Computed values

When CsLi2BiBr6 (R-3) is calculated with r2SCAN+D3(BJ), the wavenumber of the lowest-lying optical phonon at the Brillouin zone centre (negative if imaginary) is 31.48 cm-1, the ⟨ε∞⟩ is 3.092, the zero-frequency electronic refractive index (directional average) is 1.758 and the linear birefringence (e-ray index minus o-ray index) is -0.189.

We ran DFT-r2SCAN on ZrCu2Sn (Fm-3m) and found that its wavenumber of the lowest-lying optical phonon at the Brillouin zone centre (negative if imaginary) is 123.7 cm-1.

When GaAl3As3Sb (Cm) is calculated with DFT-PBEsol, the wavenumber of the lowest-lying optical phonon at the Brillouin zone centre (negative if imaginary) is 54.05 cm-1.

We ran DFT-HSE06 on ordered Ge0.3Si0.7 (Imm2) and found that its wavenumber of the lowest-lying optical phonon at the Brillouin zone centre (negative if imaginary) is 84.86 cm-1.

We ran DFT-r2SCAN on SrCaZrPbO6 (R3) (-0.8% uniaxial strain along [1-100]) and found that its wavenumber of the lowest-lying optical phonon at the Brillouin zone centre (negative if imaginary) is 105.1 cm-1, its ⟨ε∞⟩ is 4.533 and its zero-frequency electronic refractive index (directional average) is 2.129.

We ran DFT-r2SCAN on ordered CaS0.75Se0.25 (P4/mmm) and found that its wavenumber of the lowest-lying optical phonon at the Brillouin zone centre (negative if imaginary) is 76.91 cm-1, its ⟨ε∞⟩ is 4.712, its zero-frequency electronic refractive index (directional average) is 2.171 and its linear birefringence (e-ray index minus o-ray index) is -0.003.

We ran GAM on In6PSb5 (C222) and found that its wavenumber of the lowest-lying optical phonon at the Brillouin zone centre (negative if imaginary) is 41.49 cm-1.

When GaVO4 (I41/a) is calculated with DFT-PBEsol, the wavenumber of the lowest-lying optical phonon at the Brillouin zone centre (negative if imaginary) is 55.17 cm-1, the ⟨ε∞⟩ is 4.231, the zero-frequency electronic refractive index (directional average) is 2.057 and the linear birefringence (e-ray index minus o-ray index) is -0.382.

We ran DFT-r2SCAN on Ru3Pt2Ni (P4/mmm) (-0.75% biaxial strain in the (100) plane) and found that its wavenumber of the lowest-lying optical phonon at the Brillouin zone centre (negative if imaginary) is 89.99 cm-1.

When ZrIr2 (Cmmm) (on the lattice of TiIr2) is calculated with MACE-MPA-0 (machine-learned potential), the wavenumber of the lowest-lying optical phonon at the Brillouin zone centre (negative if imaginary) is 108.5 cm-1.

When CdNbAu2 (P4/mmm) is calculated with DFT-PBEsol, the wavenumber of the lowest-lying optical phonon at the Brillouin zone centre (negative if imaginary) is 74.92 cm-1.

When Pd2P (Fm-3m) is calculated with SG4, the wavenumber of the lowest-lying optical phonon at the Brillouin zone centre (negative if imaginary) is 169.6 cm-1.

We ran DFT-PBEsol on Sr8Co3Ru (Pm-3m) (on the lattice of Sr8RuIr3) and found that its wavenumber of the lowest-lying optical phonon at the Brillouin zone centre (negative if imaginary) is -45.24 cm-1.

We ran PET-MAD-S 1.6 (machine-learned potential) on Ti2Rh (I4/mmm) (+1% biaxial strain in the (100) plane, other dimensions held) and found that its wavenumber of the lowest-lying optical phonon at the Brillouin zone centre (negative if imaginary) is 176.6 cm-1.

We ran MACE-MPA-0 (machine-learned potential) on WCu4Al (Cmmm) and found that its wavenumber of the lowest-lying optical phonon at the Brillouin zone centre (negative if imaginary) is 118.7 cm-1.

We ran DFT-r2SCAN on IrPS (P213) and found that its wavenumber of the lowest-lying optical phonon at the Brillouin zone centre (negative if imaginary) is 139.2 cm-1.